{"compound": "purple plague (AuAl2)", "space_group": "Fm-3m", "system": "point defect Ga_Al, 1 in every 16 substituted", "method": "r2SCAN meta-GGA", "unit cell dimension a [Å]": 6.009, "average nearest-neighbor distance at the 4-coordinate dopant site [Å]": 2.625, "relative change in volume per atom [%]": 0.135}
{"compound": "Pt4NiCu5", "system": "slab cut parallel to the (100) plane, slab thickness of about 13 Å, indexed in the ordered cell, Cu atoms nearest the surface replaced with Co", "method": "BLYP", "net spin moment [Bohr magnetons per atom]": 0.35}
{"compound": "La2ZnAg7", "space_group": "Amm2", "method": "PET-OMat-S (machine-learned potential)", "formation enthalpy [eV/atom]": -0.18}
{"compound": "ordered PbSe0.4Te0.6", "space_group": "Immm", "method": "DFT (PBEsol)", "remark": "doubtful: it relaxed to a cell whose proportions differ from the given one's by over 8%", "calculated width of the largest electronic gap close to E_F [eV]": 0.372, "calculated energy separation between the highest filled and lowest empty states [eV]": 0.372}